With r2SCAN, we obtain for VFeSi in Pnma a heat of formation of -0.42 eV/atom. With r2SCAN, we obtain for YPdZn in C2/m a ⟨q_Bader⟩(Y) of 1.67 e, a ⟨q_Bader⟩(Pd) of -1.32 e and a ⟨q_Bader⟩(Zn) of -0.35 e. Calculations on SrMgAu2Ga2 in P-3m1 with r2SCAN yield a modulus of rigidity of 34.1 GPa, a Young's modulus of 88.1 GPa, a Poisson's ratio (μ) of 0.29, a ρ of 8.34 g/cm^3, a bulk modulus (K) of 67.6 GPa and a universal elastic anisotropy index of 0.68. Calculations on La5MgAl3 in P63/mcm with r2SCAN yield a modulus of the aluminum nuclear quadrupole coupling e²Qq/h of 3.38 MHz and an Al NQR frequency ν_NQR (highest line) of 0.995 MHz. Calculations on NH4(H3PO4)(H2PO4) in P21/c with r²SCAN+rVV10 shifted to the HSE06 gap yield a photon energy at which the direct absorption coefficient reaches 1 μm⁻¹ of 8.40 eV, a theoretical absorption onset relative to the band gap of 0.80 eV, a photon energy at which the direct absorption coefficient reaches 10 μm⁻¹ of 9.32 eV, a linear absorption coefficient (direct transitions, 589 nm) of 0.00 per μm and a photovoltaic efficiency limit of a 0.5 μm film from direct optical transitions of 0.0 %. Calculations on NaPbCu2Cl6 in P1 with r²SCAN+U+rVV10 yield a Pb 6s orbital occupancy per atom of 2.0, a Pb 6s-band center vs. E_F (occupied states) of -7.34 eV, a Pb 6p orbital occupancy per atom of 1.2, a Cu 3d orbital occupancy per atom of 9.6, a Cu 3d-band center vs. E_F (occupied states) of -2.97 eV and a Cl 3p orbital occupancy per atom of 5.6. Calculations on La2RhGa3 in Cm with r2SCAN yield a Fermi-level density of states of 0.63 per eV per atom. With r²SCAN+rVV10, we obtain for CsTcBr6 in C2/m a cell volume per atom of 34.1 Å^3/atom. With r²SCAN+rVV10 shifted to the HSE06 gap, we obtain for C7H2Ag2O6 in C2/c a photon energy at which the direct absorption coefficient reaches 1 μm⁻¹ of 3.23 eV, a theoretical absorption onset relative to the band gap of 0.16 eV, a photon energy at which the direct absorption coefficient reaches 10 μm⁻¹ of 3.33 eV, a linear absorption coefficient (direct transitions, 589 nm) of 0.00 per μm and a photovoltaic efficiency limit of a 0.5 μm film from direct optical transitions of 2.5 %. Calculations on Ag3Ga2Sn in Cmcm with r2SCAN yield a Sn 5s orbital occupancy per atom of 1.6, a Sn 5s-band center vs. E_F (occupied states) of -6.95 eV, a Sn 5p orbital occupancy per atom of 2.6 and a Sn 5p-band center vs. E_F (occupied states) of -3.21 eV. Calculations on InHfF6 in Fm-3m with r2SCAN yield a theoretical energy band gap of 0.77 eV. Calculations on SrAs in P-62m with r²SCAN+rVV10 yield a bulk-to-shear modulus ratio of 1.64, a longitudinal wave velocity of 4.28 km/s, a shear sound velocity of 2.48 km/s, an average sound velocity of 2.75 km/s, a Θ_D of 262 K and a κ_ph,min of 0.53 W/mK. Calculations on RbAgCmTe3 in Cmcm with r²SCAN+rVV10 yield a theoretical band gap including spin-orbit coupling of 0.00 eV. Calculations on BaSnBi in Immm with r²SCAN+rVV10 yield a ⟨q_Bader⟩(Ba) of 1.28 e, a ⟨q_Bader⟩(Sn) of -0.59 e and a ⟨q_Bader⟩(Bi) of -0.69 e. With r2SCAN, we obtain for IrSn2 in Fm-3m a ⟨q_Bader⟩(Ir) of -1.39 e and a ⟨q_Bader⟩(Sn) of 0.69 e. With r²SCAN+U, we obtain for KMn(SO4)2 in C2/m an average Bader volume of K of 20.4 Å3, an average Bader volume of Mn of 7.8 Å3, an average Bader volume of S of 3.6 Å3 and an average Bader volume of O of 15.7 Å3. Calculations on Sr3Pt2Sn7 in Cmmm with r2SCAN yield a heat of formation of -0.65 eV/atom. With r²SCAN+rVV10, we obtain for Tl2AsF5 in Cmcm a ⟨q_Bader⟩(Tl) of 0.89 e, a ⟨q_Bader⟩(As) of 2.03 e and a ⟨q_Bader⟩(F) of -0.76 e. With r2SCAN, we obtain for Ca3MgCu3 in Cmcm a CIE L* of 90, a CIELAB red-green coordinate a* of -4, a yellowness (b*) of 12 and a CIELAB chroma of 13. With r2SCAN, we obtain for the 193Ir Mössbauer spectrum of IrPd7Pt4 in P-3m1 an Ir isomer shift relative to Ir metal of 0.15 mm/s. Calculations on LaY2Zn4Si4 in Immm with r2SCAN yield a Zn 3d orbital occupancy per atom of 9.9, a Zn 3d-band center vs. E_F (occupied states) of -8.00 eV, a Si 3p orbital occupancy per atom of 3.5 and a Si 3p-band center vs. E_F (occupied states) of -3.28 eV. With r2SCAN, we obtain for Mg4AgZn2 in R-3m a volume-specific absorption cross-section σ_abs/V of a small sphere in H₂O (400–700 nm) of 11 μm²/μm³ and a volume-specific absorption cross-section σ_abs/V of a small sphere in H₂O (700–1350 nm) of 4.3 μm²/μm³. Calculations on C9H13ClCuN2O3 in P21 with r²SCAN+rVV10 yield an effective mass of electrons of 8.50 m_0. With r2SCAN, we obtain for Ti6VTe2 in P-62m an ε″ (interband, 0.5 eV) of 75, an ε″ (interband, 0.75 eV) of 58, an ε″ (interband, 1 eV) of 37, an ε″ (interband, 1.25 eV) of 34, an ε″ (interband, 1.5 eV) of 29 and an ε″ (interband, 2 eV) of 22.